DFT results

At the PBEsol level, polar orthorhombic (Pca21) Hf0.5Zr0.5O2 with Mg on 3.12% of the cation sites and compensating vacancies on 1.56% of the O sites ((001) film at +2% biaxial strain, one quasi-random Zr16Hf15MgO63 cell, uniform polarization reversal through the tetragonal structure) (remark: not checked against measurements; the tetragonal structure is no minimum here, so the path may pass by others) shows a ΔE between final and initial polarization states, E_final − E_initial, with dopants kept on their original sites of 8.6 meV per formula unit and a ½ΔP on switching, c-axis component of 43.4 μC cm⁻².
At the PBEsol on HSE06 geometries level, a defect pair of Al at the Ti position and an O vacancy defect (Al(Ti)–v(O)) in rutile (titanium dioxide) (charge +2, spin 1/2, about C1 symmetry, nucleus: Al with 5 O at 1.77 to 1.92 Å, part of the defect, 1.92 Å from the atom with the most spin) shows a ²⁷Al nuclear quadrupole coupling constant (NQCC) of 6.51 MHz and a local spin population from Voronoi analysis of -0.007 electrons.
At the PBE0-D3(BJ) level, the gas-phase reaction NHCHCHNH → NHCHCN + H2 (remark: the same calculation in ωB97M-V missed its lab check on main-group barriers) shows an activation enthalpy at 298 K (one step) of 391.0 kJ mol⁻¹ and an entropy of activation at 298 K and 1 bar for a single step of 10 J/(mol K).
According to r2SCAN, layered hexagonal (held flat) GaN with B on 4.17% of the cation sites (clamped to the wurtzite phase's (0001) plane at 0% biaxial strain, one quasi-random Ga46B2N48 cell) (remark: the same calculation in HSE06 missed its lab check) has a computed band gap (counting any defect levels) of 2.5 eV.
At the HSE06-D3(BJ)//r2SCAN+rVV10 level, the reaction N-[C3H7Cl2Si]* + MoO2Cl2 → N-MoOCl2(O[C3H7Cl2Si])* at a full inhibitor layer of trichloro(propyl)silane (bound by Si(nPr)Cl3 + H* → SiC3H7Cl2* + HCl; 2.6 per nm²), less one molecule per cell, on amorphous Si3N4 with 4.3 NH2 and 4.3 NH per nm² (1.16 nm² cell) (remark: not checked against measurements; its edge-sharing tetrahedra may be unusually reactive; one patch of a glass that a learned potential made; the slab has a lower form) shows a reaction energy from the separated reactants to the adsorbed products of -0.59 eV.
At the RPBE level, Ru(0001) with adsorbed HBr and no other surface species or termination layer (undissociated, 0.99 molecules/nm²) (remark: at best metastable, as a reacted form is lower in r2SCAN+rVV10) shows a closest bonding distance of adsorbate Br to surface Ru of 2.78 angstrom.
According to r2SCAN-D4//ωB97X-D3(BJ), the dissociation of IrOF4 into IrOF3 and F in the gas phase (remark: not checked against measurements) has a bond dissociation energy at 0 K of 2.90 eV.
According to harmonic transition-state theory on r2SCAN+rVV10//rev-vdW-DF2, the reaction cyclo[C(CH2CH3)(Si)CHCHCHCH]* → (EtCp)* + Si* on Si-terminated IrSi(011) (axes b < a < c) (remark: the same calculation in rev-vdW-DF2 missed its lab check on barriers) has a log10 of the forward rate constant in s⁻¹ at 200 °C of 8.4, a log10 of the forward rate constant in s⁻¹ at 300 °C of 9.2, a log10 of the forward rate constant in s⁻¹ at 400 °C of 9.8 and a base-10 logarithm of the per-site reverse rate constant in s⁻¹ at 300 °C and unit coverages of 6.5.
At the r2SCAN+rVV10 + harmonic transition-state theory on rescaled rev-vdW-DF2 geometries and vibrations level, outward hopping of N atoms at the Al-terminated (001) facet of θ-CuAl2 (9.6 N/nm² adlayer (7/cell), weakest-bound atom, 2.15–4.3 Å deep → subsurface ≤ 2.15 Å deep, most stable site of each range, rest on the surface) (remark: not checked against measurements; the layer reconstructs the surface, and other reconstructions may be lower; a whole plane shifted sideways, so it may depend on the slab's size; metastable, as a structure with another adatom moved lies lower; a lower minimum on the inner side makes the barrier from there higher; the saddle leads to a state with another adatom moved) shows a log10 k (k in s⁻¹) at 200 °C of 0.1, a log10 k (k in s⁻¹) at 300 °C of 2.4 and a log10 k (k in s⁻¹) at 400 °C of 4.0.
According to r2SCAN, a defect pair of an As antisite on the Ga site and a H interstitial defect (As(Ga)–H(i)) in ZB gallium arsenide (in the q = +1 charge state) has an average Bader charge of 3 Ga atoms 4.8 Å from the defect center of 0.67 e.
At the r2SCAN+rVV10 level, the 180° domain wall on (31-40) in wurtzite MgS (an IDB* with a kink every 3½ cells, whose step moves those kinks) (remark: not checked against measurements; small changes of the gap are unreliable) shows a computed band gap (of a single domain, on the supercell's k-mesh) of 4.1 eV, a computed band gap (with the walls, on the supercell's k-mesh) of 4.1 eV, an upward shift of the valence band top from its single-domain position of 0.07 eV and a conduction band minimum relative to that of a single domain of 0.01 eV.
According to ωB97M-V//ωB97X-D3(BJ), the dipolar dissociation (DD) channel e⁻ + SiH2(SH) → [SH]⁻ + [SiH2]⁺ + e⁻ (gas phase) (remark: not checked against measurements) has a reaction threshold energy from thermochemistry at 0 K of 9.53 eV.